Calculated properties

rev-vdW-DF2//r²SCAN+rVV10 gives HfCl4 adsorbed on a full inhibitor layer of 3-hexyne (bound by hexyne → C6H9* + ½ H2; 3.2 per nm²) on bare Ru(0001) (1.57 nm² cell) (remark: not checked against measurements) a molecular E_ads, negative for exothermic adsorption of -0.40 eV.